- monoclinic ZrO2 (P21/c), Mg on Zr's site next to N on O's site, charge 0, at a 3-fold site of O, C1 symmetry, local vibrational mode: the only one, mainly a stretch of O-N: RPBE at r2SCAN's lattice (remark: its lab check passed, but had no case like this) harmonic frequency 1033 1/cm
- a-In–Ga–Zn–O with cation ratio In:Ga:Zn = 3:2:1, O atom (bonded to 2 In and 2 Ga; 3.29 Å from the defect) at interstitial H (charge -1; as H on metal; nearest metals In at 1.8 Å, In at 2.2 Å, Ga at 3.0 Å, Zn at 3.6 Å and In at 3.7 Å): DFT-r2SCAN (remark: not checked against measurements; a learned potential made the glass; usually not the lowest form at this charge; includes a lasting rearrangement of the glass; without the cell's charged background, about 0.2 eV higher per unit of positive charge; with the core hole its sign may differ) O 1s BE shift (initial state only) vs. mean O BE of the defect-free film 0.53 eV, initial-state O 1s core-level binding energy shift relative to the same atom in the defect-free structure 0.24 eV
- N adatom on Br-terminated Si(100)-(2×1) (one Br per dimer atom), adsorbate density 0.85 nm^-2: r2SCAN+rVV10 (remark: not checked against measurements; distant slab atoms move, so it may depend on the cell's size; a bond of the surface opens) adsorption energy (negative if bound) -4.60 eV, adsorption energy with respect to 1/2 N₂(g) 0.19 eV
- IrSi (iridium monosilicide) (#62), Na diffusing interstitially, lattice parameters b < a < c: DFT-r2SCAN QTAIM (Bader) net atomic charge of Na at the saddle point 0.71 e, μ(Na) at the transition state 0 μ_B, transition-state relaxation volume 18.3 Å^3, shortest Na-Si interatomic distance at the saddle point 2.37 Å, shortest Na-Ir interatomic distance at the saddle point 2.44 Å
- TiSi2 (Cmcm), free-standing 2.25 nm thick (010) film, 16 atomic layers, both faces Si-terminated and cut 1.99 Å above the next Ti layer, 300 K, current along [100], by projection on atomic spheres: DFT-r2SCAN relative contribution of atomic layer 7 from the top (titanium) to the ballistic conductance 10.0 %, relative contribution of atomic layer 8 from the top (silicon) to the ballistic conductance 0.9 %
- wurtzite indium mononitride, Ti incorporated on the In sublattice (TiIn), +1 charge state, 1 × 10²⁰ defects per cm³, excluding scattering by free carriers, isotropic average: HSE06 (partly with r2SCAN force constants) + T-matrix and Boltzmann transport (remark: the same calculation in r2SCAN missed its lab check on dopants that give free carriers; the defect's scattering is probably a little low; from a small supercell, whose images affect the defect strongly) drop in κ_lat at room temperature 43 %, thermal resistivity increment ΔW (300 K) 5.8 m K/kW
- a-In–Ga–Zn–O with cation ratio In:Ga:Zn = 1:4:1, O atom (bonded to 3 Ga and 1 Zn; 2.94 Å from the defect) at an O vacancy (charge +2; the missing O was bonded to 2 Ga and 1 Zn; nearest metals Ga at 2.3 Å, Zn at 2.4 Å, Ga at 2.6 Å, Ga at 3.5 Å and Ga at 3.6 Å): DFT-r2SCAN (remark: such values missed their lab check; a learned potential made the glass) C_Q (e²qQ/h) of ¹⁷O 4.44 MHz, quadrupolar asymmetry parameter ηQ 0.81
- β-Si₃N₄(0001) (6.0 OH/nm², 6.0 NH/nm²), ordered monolayer of the silanetriol C6H7F9O3Si (O-H* + R-Si(OH)3 → O-Si(OH)2R* + H2O, R = 1H,1H,2H,2H-perfluorohexyl), coverage 2 molecules nm⁻², 1 per surface cell: rev-vdW-DF2 (remark: the silanes aren't cross-linked) tail gauche bond count 0 per cell, ⟨N_bonds⟩ (molecule–surface) 1 per molecule, length of the bond between the molecule's silicon atom and the surface oxygen atom 1.63 Å
- amorphous SiO2 with 2.1 OSiMe3 and 2.1 OH per nm², C atom (in C2H4O; bonded to 3 H and C) of reacted MeCHO (turned into C3H7O (with CH3 from the slab, on Si)), coverage 0.69 per nm²: r2SCAN on r2SCAN+rVV10 geometries (remark: one small patch, and a learned potential made the glass; the surface is metastable, as it has a lower form; other products may be lower) ground-state QTAIM charge of C 0.05 e, QTAIM charge of C in the presence of the core hole, including the hole's charge -1.10 e, extra electrons in the adsorbate's Bader volumes with the core hole relative to the ground state (overestimate of charge transfer) 0.23
- OH-covered monoclinic HfO₂(1̄11) (2.3 terminal OH nm⁻², 2.3 bridging OH nm⁻²), band of the bend of OH bonded to two Hf (the 4th highest in wavenumber of 6 such; one mode per cell) at the reacting site after the step O-H* + TaCl5 → O-TaCl4* + HCl, in-plane cell area of 1.3 nm²: r2SCAN+rVV10 (remark: not checked against measurements; the product may have lower forms) per-cell infrared absorption intensity for light polarized normal to the surface 1.8 km/mol
- forward reaction hfac* + O* → CF₃C(O)CC(CF₃)O* + OH* on the (100) surface of Rh, hfac: hexafluoroacetylacetonate: RPBE//rev-vdW-DF2 (remark: the barrier may be too low, as DFT didn't follow the whole path) activation barrier with respect to the separately adsorbed reactants 1.19 eV
- low-density a-InGaZnO₄ (ρ = 5.24 g/cm³), Ga atom (bonded to 4 O; 3.85 Å from the defect) at an O vacancy with one H 2.3 Å away (charge +1; as H on metal; the missing O was bonded to 1 In, 1 Ga and 1 Zn; the metals nearest to the vacant site are In at 2.1 Å, Zn at 2.4 Å, Ga at 3.3 Å, In at 3.5 Å and Zn at 3.7 Å): DFT-r2SCAN (remark: not checked against measurements; a learned potential made the glass; includes a lasting rearrangement of the glass; without the cell's charged background, about 0.2 eV higher per unit of positive charge; with the core hole its sign may differ) Ga 1s BE shift (initial state only) vs. mean Ga BE of the defect-free film 0.22 eV, initial-state Ga 1s core-level binding energy shift relative to the same atom in the defect-free structure 0.10 eV
- the aqueous cleavage of the Si-N bond of Si(OSiH3)(NH2)2-NHSiH3 (a cluster model of silicon oxynitride) by water (helped by H3PO4), 3 further explicit waters, etchant at 1 mol/L, associative path: ωB97M-V/SMD//B3LYP-D4 (remark: this method missed its lab check; the change with temperature is unreliable; probably overstates the barrier, as another protonated group would leave first; another of the molecules may react from a side branch more easily; ωB97M-V's Si-N barriers are far below those from measured etch rates) Gibbs energy of activation at 80 °C taken as the largest increase from the reactants or any preceding minimum 63.6 kJ/mol, log10 of the Eyring rate constant per bond (s⁻¹) at 80 °C and 1 M etchant 3.5, Gibbs energy of activation at 160 °C taken as the largest increase from the reactants or any preceding minimum 65.8 kJ/mol, log10 of the Eyring rate constant per bond (s⁻¹) at 160 °C and 1 M etchant 5.0
- one Ne atom on free-standing monolayer 1T-HfS2 with one S vacancy in the upper face, at the transition state for passing through: r2SCAN+rVV10 Δr_S, mean in-plane displacement of the nearest S atoms away from the guest 0.38 Å
- Pt₂Si (diplatinum silicide) (#139), isolated 1.89 nm thick (001) slab, 13 atomic planes, both outermost planes Si, [110] transport at 300 K: PBEsol on rescaled r2SCAN geometries (remark: not checked against measurements) ballistic Landauer conductance per unit width at μ − EF = -0.2 eV 10.8 G₀/nm, ballistic Landauer conductance per unit width at μ − EF = -0.1 eV 10.5 G₀/nm, ballistic Landauer conductance per unit width at μ − EF = +0.1 eV 10.4 G₀/nm, ballistic Landauer conductance per unit width at μ − EF = +0.2 eV 10.2 G₀/nm
- wurtzite GaN (P63mc), interstitial Pt, charge +3, spin 1/2, about C1 symmetry, nucleus: Pt with 6 N at 2.05 to 2.40 Å and 4 Ga at 2.40 to 2.71 Å, part of the defect and with the most spin: DFT-HSE06 (remark: transition-metal guests' couplings missed their lab check; this charge is never the stable one; much of the isotropic part may be the PAW potential's error; the orbital term is left out, and may be large) principal component of A(¹⁹⁵Pt) with the smallest absolute value -21.1 MHz, intermediate-magnitude principal value of the ¹⁹⁵Pt hyperfine tensor -33.8 MHz, ¹⁹⁵Pt hyperfine A-tensor eigenvalue of greatest magnitude 461 MHz, core-polarization term of ¹⁹⁵Pt A_iso -968 MHz
- a shorted capacitor of polar (Pca21) Hf0.5Zr0.5O2 (001) between W(110) electrodes, 8 cation planes thick, ordered alloy, bcc W strained to fit the film, abrupt single-domain model, polarization counted from cubic fluorite, polarized from bottom to top, with one added O atom in the top electrode, one per 79 Å², neutral cell, planes counted from the interface that the polarization points away from: r2SCAN+rVV10 (remark: not checked against measurements) DOS at the Fermi level in cation layer 1 0.10 per eV per cation, DOS at the Fermi level in cation layer 2 0.0054 per eV per cation, DOS at the Fermi level in cation layer 3 0.00028 per eV per cation, DOS at the Fermi level in cation layer 4 2e-05 per eV per cation, DOS at the Fermi level in cation layer 5 3.8e-05 per eV per cation, DOS at the Fermi level in cation layer 6 0.00047 per eV per cation
- the aqueous cleavage of the Si-O bond of Si(CH3)2-O in the ring Si(CH3)2O(SiH2O)3 (a cluster model of a low-k organosilicate) by acid hydrolysis with H3O⁺, 3 further explicit waters, etchant at 1 mol/L, associative path: ωB97M-V/SMD//B3LYP-D4 (remark: this method missed its lab check; probably too high, as the hydronium must stay beside the bond) electronic energy of the pre-reaction complex with respect to the separated reactants -37.5 kJ/mol, electronic energy ΔE of transition state 1 (2 hydrogen transfers and Si–O bond formation) referenced to the free reactants 37.9 kJ/mol, electronic energy of TS2 (Si-O bond cleavage and H transfer) relative to the separated reactants 30.6 kJ/mol, ΔEel(separated reactants → product complex) -22.4 kJ/mol
- hydroxyl-covered (0001) face of alpha-Al₂O₃ with 15.3 bridged OH groups/nm², band of the O-H stretch of hydrogen-bonded OH bonded to two Al (the higher in wavenumber of 2 such; one mode per cell) at the reacting site after the step O-H* + (O)2MoF4* → (O)3MoF3* + HF (earlier: MoF6 binds at O-H and loses F as HF, then the grafted group loses F as HF to another O-H), in-plane cell area of 1.4 nm²: r2SCAN+rVV10 (remark: the product may have lower forms) mean length of the bonds involved in the stretch 0.972 Å, bond-parallel Cartesian force constant k∥ between the two bonded atoms 44.2 eV/Å², H-bond length d(H···O) 2.10 Å
- interstitial C in a bcc W Σ27 (1 4̄ 1)/(1̄1 4̄ 5) asymmetric GB with 35.4° misorientation, site 55 of 77, sorted from most to least stable with an ML potential, 0.78 solute atoms nm⁻²: RPBE (remark: not checked against measurements; may depend on the cell's size) energy of segregation from the most favorable bulk W site (negative for exothermic segregation) -0.78 eV
- Si₂CN₄ (silicon carbodiimide nitride) (#41), Ba incorporated on the C sublattice (BaC): DFT-HSE06 (remark: this charge state isn't settled) Ba–C nearest-neighbour bond length for charge +4 2.83 Å, off-center displacement of Ba (charge state +4) 2.13 Å, Ba–N nearest-neighbour bond length for charge +3 2.75 Å, off-center displacement of Ba (charge state +3) 2.16 Å, Ba–N nearest-neighbour bond length for charge +2 2.71 Å, off-center displacement of Ba (charge state +2) 2.38 Å
- the reaction O3* → O2* + O* on Ir(111) precovered with 1.9 acac per nm², 1.61 nm² cell, acac: acetylacetonate: harmonic transition-state theory on RPBE//rev-vdW-DF2 (remark: an adsorbed state may be short-lived; no saddle was found on the path) log10 kb (s⁻¹ per site, unit coverages) at 300 °C -4.4
- CoSi (cobalt monosilicide) (#198), isolated 1.75 nm thick (100) slab, 32-atomic-layer slab, both sides Co/Si-terminated and cleaved 0.87 Å above the next Co/Si plane, top side covered by an ordered F overlayer (5.2 atoms nm⁻²), at 300 K, current parallel to the more conductive in-plane <100> axis: PBEsol + non-self-consistent spin-orbit coupling on rescaled r2SCAN geometries (remark: not checked against measurements; functionals differ widely on its moments) ballistic Landauer conductance per unit width at μ − EF = -0.2 eV 5.61 G₀/nm, ballistic Landauer conductance per unit width at μ − EF = -0.1 eV 4.32 G₀/nm, ballistic Landauer conductance per unit width at μ − EF = +0.1 eV 4.42 G₀/nm, ballistic Landauer conductance per unit width at μ − EF = +0.2 eV 4.39 G₀/nm
- Ru (P63/mmc), randomly placed Mn atoms on Ru sites, 3.1 per 100 lattice sites, begun with parallel moments: DFT-PBEsol density of states at the Fermi level 0.88 states/(eV atom)
- LiF (lithium fluoride) (#225): DFT-r2SCAN lattice parameter a 3.989 Å; vs experimental value: a = 4.027 Å
- a-In–Ga–Zn–O with cation ratio In:Ga:Zn = 4:1:1, O atom (bonded to 3 In and 1 Zn at 1.93 to 2.29 Å), defect-free, melt-quenched sample 6: DFT-r2SCAN (remark: such values missed their lab check; a learned potential made the glass) C_Q (e²qQ/h) of ¹⁷O -2.25 MHz, quadrupolar asymmetry parameter ηQ 0.45
- Cu (Fm-3m), ordered alloy with Cd on 1 of 16 Cu sites, neutral Cu15Cd cell of symmetry Im-3m, in tension along [110], other stresses relaxed: DFT-r2SCAN strain energy at 1% tensile strain 0.5 meV atom⁻¹, strain energy at 2.5% tensile strain 2.7 meV atom⁻¹, strain energy at 5% tensile strain 9.1 meV atom⁻¹, strain energy at 6.2% tensile strain 12.9 meV atom⁻¹, strain energy at 7.5% tensile strain 16.7 meV atom⁻¹, strain energy at 10% tensile strain 23.7 meV atom⁻¹
- sphalerite zinc telluride, P incorporated on the Te sublattice (PTe), 1×10²⁰ cm⁻³ of defects in the -1 charge state, neglecting phonon-carrier scattering: r2SCAN + T-matrix and Boltzmann transport (remark: this method missed its lab check on dopants that give free carriers; the defect's scattering is probably a little low) average phonon-defect scattering rate at 0.5 THz 0.068 ns⁻¹, average phonon-defect scattering rate at 1 THz 1.5 ns⁻¹, average phonon-defect scattering rate at 1.5 THz 13 ns⁻¹, average phonon-defect scattering rate at 2 THz 51 ns⁻¹
- gas-phase dissociative ionization e⁻ + RhCp(CO)(thf) → RhCp(thf) + CO⁺ + 2 e⁻, thf: tetrahydrofuran: ωB97M-V//ωB97X-D3(BJ) (remark: not checked against measurements) thermochemical threshold at 0 K 16.13 eV
- 4H-carborundum, vanadium incorporated on the Si sublattice, 4H polytype, charge -1, spin 1, on the quasi-cubic site of Si, about C3v symmetry, nucleus: Si with 4 C at 1.88 to 1.90 Å, 4.39 Å from the atom with the most spin, mean of 3 alike: r2SCAN on HSE06 geometries (remark: the isotropic part lacks core polarization) isotropic hyperfine constant a(²⁹Si) -1.09 MHz, A_dip(²⁹Si) (A∥ = A_iso + 2A_dip) -0.17 MHz
- zinc-blende ZnS, Co incorporated on the Zn sublattice (CoZn), charge-state-specific ground-state geometry: DFT-r2SCAN (remark: not checked against measurements) (0/-1) acceptor level above the valence band 2.31 eV, pressure dependence of the (0/-1) level above EV, d(ET − EV)/dP -16 meV/GPa, ∂(E_CBM − ε(0/-1))/∂P 75 meV/GPa
- monolayer SnSe in the SnS structure, at -2% strain along the zigzag axis with the other axis held, in a form that is relaxed from a start with the two planes slid opposite ways, and the metals close together between the chalcogens, on the polar form's lattice: DFT (LDA) (remark: not checked against measurements; it has no polar well) energy difference ΔE relative to the polar phase 302.04 meV per 4-atom cell